DFT results

Task: estimate the r2SCAN+rVV10 result for the band of the O-H stretch of weakly hydrogen-bonded OH bonded to Hf and Si (one mode per cell) at the reacting site after the step O-HfCl3* + iPrOH → O-HfCl2(OiPr)* + HCl (earlier: HfCl4 binds at O-H and loses Cl as HCl) on (101)-oriented alpha-cristobalite SiO₂ with 4.9 Q3 Si-OH surface sites per nm² (A_cell = 1.6 nm²) (remark: the product may have lower forms).
Answer: average length of the stretching bonds 0.975 Å, k∥ (Cartesian, interatomic, along the bond) 44.2 eV/Å² and H···O hydrogen bond distance 2.23 Å